According to r²SCAN with HSE06 band edges + a polaron self-interaction correction, the point defect Be_Mg in rutile MgF2 has a zero-phonon line for electron capture in charge state +1 of 7.34 eV, a relaxation energy for electron capture in charge state +1 of 1.98 eV, a mean phonon energy Eph for capture of an electron by the +1 charge state of 56 meV, a lower bound on the electron–phonon coupling strength (Huang–Rhys S) for electron capture at defect charge +1 of 35.4, a classical activation energy for non-radiative electron capture by a centre of charge +1 of 3.62 eV and an emission linewidth at 300 K for electron capture by the +1 charge state of 0.88 eV.
According to DFT (r2SCAN), BP (space group F-43m) doped with Be to 1.3×10²¹ cm⁻³ (3.12% substitution of B) (neutral dopants on a regular lattice, r2SCAN cell of the dopant-free crystal) (remark: not checked against measurements) has a change in the hole Fermi energy due to spin-orbit coupling (measured down from the valence band edge, rigid-band undoped host, same hole count) of 0.014 eV.
At the rev-vdW-DF2//r²SCAN+rVV10 level, the reaction O-H* + Ta(NMe2)5 → O-Ta(NMe2)4* + HNMe2 (first ligand exchange) on hydroxylated monoclinic ZrO2(001), with 7.5 bridging OH per nm² (1.07 nm² cell) (remark: r2SCAN+rVV10 missed its lab check on barriers; crowded by its periodic images) shows an activation barrier from the adsorbed state of 0.23 eV, an ETS − E(separated reactants) of -0.68 eV and a backward barrier from the adsorbed products of 0.71 eV.
At the DFT (r2SCAN) level, a nearest-neighbor B_Mg–B_Mg pair in cubic MgO (space group Fm-3m, cubic) (charge 0, atom: O with 1 B at 1.49 Å and 4 Mg at 1.98 to 2.29 Å, 1.5 Å from the defect) (remark: leaves out electrons in basins with no nucleus) shows a ground-state partial charge on oxygen from Bader analysis of -1.64 e and a change in O Bader charge relative to the perfect crystal of 0.03 e.
At the ωB97M-V/SMD//B3LYP-D4 level, the bond-cleaving attack of HF, accompanied by H3PO4, on the Si–N bond of the Si3N4 cluster model Si(NH2)F2-N(SiH3)2 in water (1 M pre-complexed etchant, +3 explicit H2O, associative route) (remark: this method missed its lab check; no saddle was found, so a constrained structure stands in for it) shows an electronic energy of the first saddle point (Si–F bond formation) measured from the separated reactants of -32.6 kJ mol⁻¹.
According to r²SCAN-D4/SMD//B3LYP-D4, the wet-etch reaction in which liquid water breaks the Si-Si bond of silicon modeled as a SiH2(SiH3)-SiH3 cluster (2 additional explicit water molecules, pure water, direct pathway without an adduct) (remark: this method missed its lab check) has a free energy of activation ΔG_act (25 °C, max. rise from reactants or any prior minimum) of 142.7 kJ mol⁻¹ and a base-10 logarithm of the per-bond Eyring rate (s⁻¹) in neat water at 25 °C of -12.2.
According to rev-vdW-DF2, the surface-bound S atom on a slab of CoAl(110) with Al and Co in the top layer (sulfur in the energetically favored site, area density 1.5 nm⁻²) has a h_S above the clean-surface top atomic plane of 1.54 Å, a S–Co NN distance of 2.20 Å, a S–Al NN distance of 2.37 Å and a Bader charge of the sulfur atom of -0.88 e.
According to hybrid DFT (HSE06), C on O's site next to Si on Hf's site in monoclinic HfO2 (space group P21/c) (on the O site with 4 Hf neighbours at a mean 2.20 Å, net spin 0 μB at charge 0 and 1 μB at charge -1) (remark: it has rearranged away from the named sites; one charge is never the lowest (negative U); a lower electronic state was found; one vibration describes it poorly; the host also self-traps holes; such barriers missed their lab check, and real ones can be far lower) has a classical hole capture barrier at charge -1 from the configuration coordinate diagram of 0.78 eV.